wurtzite AlN [P63mc], Sr on Al's site, charge +1, spin 1, about Cs symmetry, nucleus: Al with 4 N at 1.85 to 1.90 Å, 1.9 Å from the atom with the most spin, mean of 4 alike
functional: HSE06
²⁷Al quadrupolar coupling constant: 6.55 MHz
EFG asymmetry (V_xx − V_yy)/V_zz: 0.81
spin density integrated over the atom's Voronoi cell: -0.005 electrons
PAW-sphere s spin population of the atom: -0.003 electrons
l = 1 component of the spin population in the atom's PAW sphere: -0.006 electrons
d-orbital spin population in the atom's PAW sphere: 0.003 electrons

α-Al2O3 [R-3c], Nb_{Al}, charge 0, spin 1, about C3 symmetry, nucleus: Al with 6 O at 1.84 to 1.97 Å, 2.86 Å from the atom with the most spin, mean of 3 alike
functional: HSE06
²⁷Al quadrupolar coupling constant: -2.16 MHz
EFG asymmetry (V_xx − V_yy)/V_zz: 0.58
spin density integrated over the atom's Voronoi cell: 0.005 electrons
l = 1 component of the spin population in the atom's PAW sphere: -0.001 electrons
d-orbital spin population in the atom's PAW sphere: 0.001 electrons